According to PBE, TaRuO4 (P21/c) has an average nearest-neighbor distance at the 6-coordinate Ru site of 2.059 angstrom.